DFT results

1. amorphous 2:1:1 indium-gallium-zinc oxide, Zn atom (bonded to 4 O at 1.90 to 2.05 Å), no defects, quench #2: r2SCAN (remark: such values missed their lab check; a learned potential made the glass; the sign means little, as η is near 1) quadrupole coupling C_Q of ⁶⁷Zn 15.9 MHz, field-gradient asymmetry η 0.98
2. epitaxial Ag film lattice-matched in plane to the bare TiN(100) substrate: r2SCAN+rVV10 (remark: this method missed its lab check on wetting) energy per atom to add monolayer 1 from the unstrained bulk metal (negative if it wets) 0.65 eV, energy per atom to add monolayer 2 from the unstrained bulk metal -0.03 eV, energy per atom to add monolayer 3 from the unstrained bulk metal -0.08 eV, change in surface energy from the first monolayer, against the bulk metal 1.17 J/m², binding energy per atom of the first monolayer against free atoms (positive if bound) 2.52 eV
3. reaction CF₃NF₂(g) → NF₂CF₂(g) + F(g), parent molecule: pentafluoromethylamine: PBE0-D3(BJ)//ωB97X-D3(BJ) (remark: not checked against measurements) bond dissociation energy at 0 K 5.21 eV
4. N₂/Ru(0001), clean surface, adsorbed as the whole molecule, 0.99 per square nanometre: r2SCAN+rVV10 in VASP (remark: this method missed its lab check) adsorption energy (negative if bound) -0.84 eV
5. pristine tetragonal SrTiO₃(001) with TiO₂ termination, etch step Cl2(g) → Cl (on 1 O and 1 Ti) + Cl (on 1 Ti) (Cl2 breaking its Cl-Cl bond), 1.21 nm² supercell: rev-vdW-DF2//r2SCAN+rVV10 (remark: not checked against measurements) adsorption energy before reaction (negative if bound) -0.60 eV, reaction energy (from the separated reactants to the product) -0.95 eV
6. Si(100)-(2×1):H,OH with one of each on every dimer and all OH along the same edge of the row, N atom (in C5H9N2, which has no bond to the surface; bonded to 3 C; one of 2 alike) of reacted 1,3-dimethylimidazol-2-ylidene (turned into C5H9N2 (with H from the slab, with no bond to the surface)), θ = 0.85 nm⁻²: r2SCAN ΔSCF on r2SCAN+rVV10 geometries (remark: not checked against measurements; other products may be lower) initial-state part of the N 1s shift (relative to N bonded to 3 C in gaseous IMe) 2.30 eV
7. the aqueous oxidation of the Si-Ge bond of Si(OSiH3)3-GeH3 (a cluster model of SiGe under its native oxide) by H2O2, 3 further explicit waters, etchant at 1 mol/L, a second alternative to the lowest path found, one-step oxidation: ωB97M-V/C-PCM//B3LYP-D4 (remark: this method missed its lab check; ωB97M-V's barriers for Ge and SiGe are far above those from measured etch rates) Gibbs energy barrier at 25 °C (largest rise from the reactants or any minimum reached first) 122.3 kJ/mol
8. polar orthorhombic (Pca21) HfO2 with Mg on 3.12% of the cation sites and compensating vacancies on 1.56% of the O sites, (111) film at -3% biaxial strain, one quasi-random Hf31MgO63 cell, uniform polarization reversal with oxygen crossing the cation planes, through Pbcm: HSE06 on r2SCAN+rVV10 geometries calculated band gap (at the transition state) 5.19 eV
9. α-quartz SiO2 (P3221), C on Si's site next to Ga on Si's site, charge -1, atom: O with 1 C at 1.33 Å and 1 Ga at 1.85 Å, 1.3 Å from the defect: r2SCAN ΔSCF (remark: such values missed their lab check) core-level O 1s binding-energy shift (relative to the perfect crystal) -1.53 eV, initial-state part of the O 1s shift (relative to the perfect crystal) -1.19 eV, final-state (screening) part of the O 1s shift (relative to the perfect crystal) -0.34 eV
10. m-HfO₂(1̄11) fluorinated to 18.3 F atoms/nm², one impact of a neutral 25 eV H atom, incident along the normal, aimed at a point 0.1 Å from the highest Hf atom, on a line that passes 0.54 Å from F 1.8 Å above the top and 0.10 Å from Hf at the top, slab at 0 K, depths below the host's highest atom, negative above it: r2SCAN molecular dynamics (remark: one trajectory, not a mean) gain in potential energy (at 5.9 fs) 3.67 eV, gain in potential energy (at 6.9 fs) 2.88 eV, gain in potential energy (at 7.9 fs) 11.68 eV, gain in potential energy (at 9 fs) 1.96 eV, gain in potential energy (at 11.9 fs) 0.19 eV, gain in potential energy (at 13.9 fs) 0.33 eV
11. a 3-atom Pt cluster on bare MgO(100), lowest heaped or upright form: r2SCAN+rVV10 shortest Pt-Pt distance within the cluster 2.41 Å, shortest distance to a surface O atom 2.07 Å, net Bader charge on the cluster -0.56 e, net Hirshfeld spin moment on the cluster 1.9 μB, adhesion energy against the free cluster frozen in this shape (positive if bound) 3.78 eV
12. vacancy-compensated HfO₂:Al (space group Pca21, 6.25 at.% Al on a cation basis, 1.56% of O sites empty, dopants filling neighboring cation planes ⊥ c in turn), Hf₃₀Al₂O₆₃ cell at zero stress, coherent polarization reversal in which polar layers become spacers and vice versa: r2SCAN+rVV10 (remark: this method missed its lab check; another path to the same state is lower; real films switch at far lower fields) intrinsic coercive field from the path's steepest slope (forward) 14.1 MV/cm, intrinsic coercive field from the path's steepest slope (backward) 10.9 MV/cm
13. the gas-phase reaction SiH2(NHtBu)2 + HF → SiH2F(NHtBu) + tBuNH2: transition-state theory on CCSD(T)//PBE0-D3(BJ) (remark: not checked against measurements; the barrier from the reactants' complex may be much higher) log10 of the rate per molecule in s⁻¹ under 100 Pa of the co-reactant (200 °C) 0.8, log10 of the rate per molecule in s⁻¹ under 100 Pa of the co-reactant (300 °C) 1.1, log10 of the rate per molecule in s⁻¹ under 100 Pa of the co-reactant (400 °C) 1.2
14. amorphous InGaZnO4, In atom (bonded to 4 O at 2.06 to 2.19 Å), defect-free, quenched sample 6: r2SCAN with semicore states (remark: such values missed their lab check, which had only other elements; a learned potential made the glass; the sign means little, as η is near 1) quadrupole coupling C_Q of ¹¹⁵In -323 MHz
15. transfer of one hydrogen atom from adsorbed CH₃OH to the Mo/N-terminated β-Mo₂N(001) surface to leave adsorbed CH₃O: optB88-vdW//rev-vdW-DF2 (remark: the same calculation in rev-vdW-DF2 missed its lab check) activation barrier from the adsorbed reactant 0.57 eV, energy of the transition state relative to the gas-phase reactant -0.45 eV
16. reaction GaFI(g) → GaF(g) + I(g): r2SCAN-D4//ωB97X-D3(BJ) (remark: not checked against measurements) bond dissociation energy at 0 K 0.98 eV
17. short-circuited Au(111)/Hf₀.₅Zr₀.₅O₂(111)/Au(111) capacitor with the film in the ferroelectric Pca2_1 phase, 6 cation planes thick, ordered alloy, fcc Au strained to fit the film, abrupt single-domain model, polarization counted from cubic fluorite, at the interface that the polarization points toward: r2SCAN+rVV10 (remark: not checked against measurements; the electrode is strained by up to 7.2%; an electrode reconstructed) areal density of contacts from the film's Hf to the electrode's Au 6.6 per nm², shortest length of contacts from the film's Hf to the electrode's Au 3.12 Å, mean length of contacts from the film's Hf to the electrode's Au 3.34 Å, areal density of contacts from the film's Zr to the electrode's Au 8.8 per nm², shortest length of contacts from the film's Zr to the electrode's Au 3.16 Å, mean length of contacts from the film's Zr to the electrode's Au 3.26 Å
18. loss of one H atom from adsorbed PH₃ to the surface, forming PH₂* and H*, on Al-terminated CuAl₂(001) (θ phase): r2SCAN+rVV10//rev-vdW-DF2 (remark: not checked against measurements) reaction energy (each species adsorbed separately) -0.42 eV
19. α-Al₂O₃ (0001) (hydroxylated, bridging OH: 15.3 nm⁻²), N atom (in C4H13N2Si; bonded to 2 C and Si; accepting an H bond from O; one of 2 alike) of the adsorbed product of the step O-H* + SiH(NMe2)3 → O-SiH(NMe2)2* + HNMe2, θ = 0.73 nm⁻²: PBEsol ΔSCF on r2SCAN+rVV10 geometries (remark: its lab check passed, but had no case like this; the product may have lower forms) core-level N 1s binding energy (from the vacuum level of the adsorbate-free surface, calibrated to one measured line) 403.23 eV
20. the aqueous oxidation of the Si-Si bond of SiHF-Si on an edge of a ten-atom cage cut from silicon and capped with H, as on a (100) face (a cluster model of silicon) by HO2⁻, 3 further explicit waters, etchant at 1 mol/L, multistep oxidation: ωB97M-V/C-PCM//B3LYP-D4 (remark: this method missed its lab check; no saddle was found, so a constrained structure stands in for it) Gibbs energy of the first transition state relative to the separated reactants (Si-O forms, 25 °C) 26.2 kJ/mol
21. clean AlN(11-20), neutral In atom on Al's site, 1.07 nm² cell: HSE06-D3(BJ)//r2SCAN+rVV10 (remark: its k-points omit Γ, so the gap may be too wide) calculated gap of the thin slab with its surface states (with In in the fifth atomic layer) 4.78 eV, highest occupied level of the slab (with In in the fifth atomic layer, relative to vacuum) -6.61 eV, lowest unoccupied level of the slab (with In in the fifth atomic layer, relative to vacuum) -1.83 eV
22. cubic BAs (F-43m), interstitial H, charge -1, no free-carrier scattering, 1e20 defects/cm³: PBEsol (partly with r2SCAN force constants) + T-matrix and Boltzmann transport (remark: the same calculation in r2SCAN missed its lab check on dopants that give free carriers; from a small supercell, whose images affect the defect strongly) reduction of the lattice thermal conductivity at 300 K 85 %, added thermal resistivity at 300 K 4.4 m K/kW
23. O-deficient Sn-doped monoclinic HfO₂ (P21/c), 6.25% of cations replaced by Sn and 1.56% of O sites vacant without charge compensation, zero stress, one Hf₃₀Sn₂O₆₃ special quasirandom structure (SQS): r2SCAN+rVV10 density 10.007 g/cm³, effective polar phonon frequency 331 cm-1
24. bare, unpassivated NiSi(010) (space group No. 62, Pnma setting, b shortest), surface Si atom (bonded to 4 Ni and Si, and to S of the adsorbate; 0.1 Å above the adsorbate-free surface's top heavy atom) beside reacted SOCl2 (split into OS (on Ni and Si) and 2 × Cl (on Si)), θ = 0.89 nm⁻²: r2SCAN ΔSCF on r2SCAN+rVV10 geometries (remark: its lab check passed, but had no case like this; the thin slab distorts; the surface is metastable, as it has a lower form; other products may be lower) core-level Si 2p3/2 binding energy (from the Fermi level, calibrated to one measured line) 99.44 eV, core-level Si 2p3/2 binding-energy shift (relative to the substrate's own line) -0.12 eV, initial-state part of the Si 2p3/2 shift (relative to the substrate's own line) -0.09 eV, final-state (screening) part of the Si 2p3/2 shift (relative to the substrate's own line) -0.03 eV
25. gas-phase reaction PH2(OEt) → PH + EtOH: transition-state theory on PBE0-D3(BJ) (remark: not checked against measurements; the products need a change of spin) log10 of the high-pressure rate constant in s⁻¹ (200 °C) -15.3, log10 of the high-pressure rate constant in s⁻¹ (300 °C) -10.2, log10 of the high-pressure rate constant in s⁻¹ (400 °C) -6.6
26. gaseous SiEt(NMe2)3: PBE0-D3(BJ) dipole moment 0.34 D, HOMO energy -5.72 eV, calculated HOMO-LUMO gap 5.47 eV, zero-point energy 827.1 kJ/mol, standard entropy at 298 K 554 J/(mol K), harmonic wavenumber of the strongest infrared band 1021 cm-1
27. Al₃Ta(110) slab with one P atom substituted at the Ta site 1.3 Å below its Al-terminated surface, P moves off-site on relaxation: r2SCAN+rVV10 on rescaled rev-vdW-DF2 geometries (remark: the same calculation in rev-vdW-DF2 missed its lab check on pure metals) substitution energy (P taken from gaseous PH3 minus 3/2 H2, Ta returned to solid Ta) 2.07 eV, segregation energy (from the like site 4.0 Å deep, negative if this site is favored) -0.24 eV
28. SiO₂ on the polar planes of SiC (4H polytype, model 2), Si atom (bonded to 4 C at 1.88 to 1.89 Å; 6.4 Å into the 4H-SiC from the interface at the C face (000-1) of 4H-SiC) in a stack: HSE06 (remark: one small model of the interface) intrinsic-atomic-orbital (IAO) charge of Si (ground state) 1.05 e
29. Bi at the Σ3 symmetric tilt boundary with (112) boundary plane and [11̄0] tilt axis in fcc Cu, Γ = 1/0.63 atoms/nm²: r2SCAN (remark: only its sign was checked against measurements) Rice-Wang change in the work of separation per solute atom (negative if embrittling) (solute at its most stable site on either fracture surface) -2.47 eV, change in the work of separation per area (solute at its most stable site on either fracture surface) -0.63 J/m²
30. NH adlayer on Al-terminated RuAl(100), supercell area of 1.07 nm²: rev-vdW-DF2 work function (7.4 per nm²) 3.70 eV, mean Bader charge per adsorbate (7.4 per nm²) -1.41 e, work function (9.3 per nm²) 3.59 eV, mean Bader charge per adsorbate (9.3 per nm²) -1.41 e, work function (11.2 per nm²) 3.47 eV, mean Bader charge per adsorbate (11.2 per nm²) -1.41 e
31. gaseous Pt(triaz)2, triaz: 1,3-diisopropyltriazenido: ωB97M-V//PBE0-D3(BJ) ground-state spin multiplicity 1
32. monoclinic ZrO₂, Si-H pair (Si_Zr–Hᵢ), charge-state-specific ground-state geometry: DD-r2SCAN (remark: not checked against measurements) lowest principal value of the elastic dipole (positive if it expands the crystal) (charge +1, Fermi level at the valence band top) -3.1 eV, middle principal value of the elastic dipole (positive if it expands the crystal) (charge +1, Fermi level at the valence band top) 5.4 eV, highest principal value of the elastic dipole (positive if it expands the crystal) (charge +1, Fermi level at the valence band top) 13.5 eV